Computed values

Task: estimate the Boltzmann equation in r2SCAN, with As's mass set to 31 result for Mg2GaAsN4 (Pmn21) (temperature: 300, grain: 20, mass of: As, mass: 31.0).
Answer: orientationally averaged lattice thermal conductivity κ_lat with boundary scattering in 20 nm grains and the mass of one element changed (r²SCAN-BTE, T = 300 K) 8.41 W/m·K

Task: estimate the Boltzmann equation in r2SCAN, with Hf's mass set to 91.2 result for HfZrO4 (P2_1/c, monoclinic) (temperature: 300, grain: 20, mass of: Hf, mass: 91.2).
Answer: orientationally averaged lattice thermal conductivity κ_lat with boundary scattering in 20 nm grains and the mass of one element changed (r²SCAN-BTE, T = 300 K) 7.36 W/m·K

Task: estimate the Boltzmann equation in r2SCAN, with Ca's mass set to 24.3 result for CaGa10O16 (R3m, rhombohedral) (temperature: 300, grain: 20, mass of: Ca, mass: 24.3).
Answer: orientationally averaged lattice thermal conductivity κ_lat with boundary scattering in 20 nm grains and the mass of one element changed (r²SCAN-BTE, T = 300 K) 2.11 W/m·K

Task: estimate the Boltzmann equation in r2SCAN, with Si's mass set to 72.6 result for TiSi2O6 (C2/c, monoclinic) (temperature: 300, grain: 20, mass of: Si, mass: 72.6).
Answer: orientationally averaged lattice thermal conductivity κ_lat with boundary scattering in 20 nm grains and the mass of one element changed (r²SCAN-BTE, T = 300 K) 4.15 W/m·K